According to r²SCAN, LaPd2Sb2 (P4/nmm) has a states at the Fermi level per eV per atom of its element (La 5d) of 0.43, a states at the Fermi level per eV per atom of its element (La 4f) of 0.097, a states at the Fermi level per eV per atom of its element (Pd 4d) of 0.22, a states at the Fermi level per eV per atom of its element (Sb 5s) of 0.028 and a states at the Fermi level per eV per atom of its element (Sb 5p) of 0.31.
According to r²SCAN, CaAg2Sn (Fm-3m) has a states at the Fermi level per eV per atom of its element (Ca 3d) of 0.29, a states at the Fermi level per eV per atom of its element (Ag 4d) of 0.029, a states at the Fermi level per eV per atom of its element (Sn 5s) of 0.019 and a states at the Fermi level per eV per atom of its element (Sn 5p) of 0.28.
At the r²SCAN level, Ti2PdC (R-3m) shows a states at the Fermi level per eV per atom of its element (Ti 3d) of 0.93, a states at the Fermi level per eV per atom of its element (Pd 4d) of 0.23 and a states at the Fermi level per eV per atom of its element (C 2p) of 0.069.
According to r²SCAN, Zr3MnIr2 (P4/mmm) has a states at the Fermi level per eV per atom of its element (Zr 4d) of 0.51, a states at the Fermi level per eV per atom of its element (Mn 3d) of 0.47 and a states at the Fermi level per eV per atom of its element (Ir 5d) of 0.46.
At the r²SCAN level, ZrNb2As (Cmcm) shows a states at the Fermi level per eV per atom of its element (Zr 4d) of 0.42, a states at the Fermi level per eV per atom of its element (Nb 4d) of 0.58, a states at the Fermi level per eV per atom of its element (As 4s) of 0.007 and a states at the Fermi level per eV per atom of its element (As 4p) of 0.044.
According to r2SCAN+U, YbMnO4 (I4_1/amd) has a states at the Fermi level per eV per atom of its element (Yb 5d) of 0.009, a states at the Fermi level per eV per atom of its element (Yb 4f) of 1.01, a states at the Fermi level per eV per atom of its element (Mn 3d) of 0.15 and a states at the Fermi level per eV per atom of its element (O 2p) of 0.097.
At the r²SCAN level, LaRhSbO (P4/nmm) shows a states at the Fermi level per eV per atom of its element (La 5d) of 0.20, a states at the Fermi level per eV per atom of its element (La 4f) of 0.079, a states at the Fermi level per eV per atom of its element (Rh 4d) of 1.08, a states at the Fermi level per eV per atom of its element (Sb 5s) of 0.004, a states at the Fermi level per eV per atom of its element (Sb 5p) of 0.54 and a states at the Fermi level per eV per atom of its element (O 2p) of 0.043.
At the r²SCAN level, MgHf3N (Cmcm) shows a states at the Fermi level per eV per atom of its element (Hf 5d) of 0.73 and a states at the Fermi level per eV per atom of its element (N 2p) of 0.064.
According to r²SCAN, Pd5Au6Sn (Immm) has a states at the Fermi level per eV per atom of its element (Pd 4d) of 0.31, a states at the Fermi level per eV per atom of its element (Au 5d) of 0.14, a states at the Fermi level per eV per atom of its element (Sn 5s) of 0.13 and a states at the Fermi level per eV per atom of its element (Sn 5p) of 0.43.
According to r²SCAN, BaSr2Ag2 (P4/mbm) has a states at the Fermi level per eV per atom of its element (Ba 5d) of 0.87, a states at the Fermi level per eV per atom of its element (Sr 4d) of 0.46 and a states at the Fermi level per eV per atom of its element (Ag 4d) of 0.019.
According to r2SCAN+U, BiFe6O2(PO4)6 (Pm) has a states at the Fermi level per eV per atom of its element (Bi 6s) of 0.005, a states at the Fermi level per eV per atom of its element (Bi 6p) of 0.010, a states at the Fermi level per eV per atom of its element (Fe 3d) of 0.13, a states at the Fermi level per eV per atom of its element (P 3p) of 0.004 and a states at the Fermi level per eV per atom of its element (O 2p) of 0.21.
At the r²SCAN level, V5Fe5Si6 (Amm2) shows a states at the Fermi level per eV per atom of its element (V 3d) of 0.87, a states at the Fermi level per eV per atom of its element (Fe 3d) of 0.69 and a states at the Fermi level per eV per atom of its element (Si 3p) of 0.072.
At the r2SCAN+rVV10 level, TlCa3I8 (R-3m) shows a states at the Fermi level per eV per atom of its element (Tl 6s) of 1.20, a states at the Fermi level per eV per atom of its element (Tl 6p) of 0.011, a states at the Fermi level per eV per atom of its element (Ca 3d) of 0.054 and a states at the Fermi level per eV per atom of its element (I 5p) of 0.31.
At the r²SCAN level, Ba3Sr3Ag2Au (P-62m) shows a states at the Fermi level per eV per atom of its element (Ba 5d) of 1.07, a states at the Fermi level per eV per atom of its element (Sr 4d) of 0.83, a states at the Fermi level per eV per atom of its element (Ag 4d) of 0.033 and a states at the Fermi level per eV per atom of its element (Au 5d) of 0.052.
At the r²SCAN level, Mn2Pd5Pt2 (P-1) shows a states at the Fermi level per eV per atom of its element (Mn 3d) of 0.20, a states at the Fermi level per eV per atom of its element (Pd 4d) of 0.85 and a states at the Fermi level per eV per atom of its element (Pt 5d) of 0.87.
At the r²SCAN level, SrCu2GaAl (Imm2) shows a states at the Fermi level per eV per atom of its element (Sr 4d) of 0.56, a states at the Fermi level per eV per atom of its element (Cu 3d) of 0.10, a states at the Fermi level per eV per atom of its element (Ga 4s) of 0.040, a states at the Fermi level per eV per atom of its element (Ga 4p) of 0.57 and a states at the Fermi level per eV per atom of its element (Al 3p) of 0.35.